Simulation summary

monoclinic As2BCs3 (C2/c), (110) face, 13.5 Å film by HSE06 -> electron affinity χ 1.09 eV
tetragonal GaMoO4 (I4_1md), (110) face, 6.9 Å film by HSE03 (remark: doubtful: this k-mesh is coarse for a metal) -> electron affinity χ 5.12 eV
SrHN (Pnma), (010) surface, 7.8 Å film by LDA -> electron affinity χ 1.32 eV
tin dioxide, indium replacing tin (In_Sn) in a sheet, 1 in 12 by HSE06 -> electron affinity χ 8.61 eV